Computed values

At the rev-vdW-DF2 level, the band of the Ge-H stretch of GeH2 bonded to two Si (the higher in wavenumber of 2 such; one mode per cell) at the reacting site before the step Cl* + H* → HCl(g) (with both atoms from the first of two neighbouring top atoms that aren't dimerised (SiH-Cl and GeH-H); each site atom also has an outer H) on Si(001)-2×1 with all other surface sites capped by H (A_cell = 2.4 nm²) shows a harmonic wavenumber of 2074 cm-1.
According to r²SCAN+rVV10, the band of the rock of CH3 bonded to N (the 3rd highest in wavenumber of 4 such; one mode per cell) at the reacting site after the step O-H* + O-Hf(C5H5)(NMe2)2* → (O)2Hf(C5H5)(NMe2)* + HNMe2 (earlier: HfCp(NMe2)3 binds at O-H and loses NMe2 as HNMe2) on amorphous SiO2 with 4.1 OH per nm² (1.5 nm² cell) (remark: such values missed their lab check in r2SCAN+rVV10; one small patch, and a learned potential made the glass; the product may have lower forms) has a harmonic wavenumber of 1110 cm-1 and a harmonic wavenumber with D in place of H of 845 cm-1.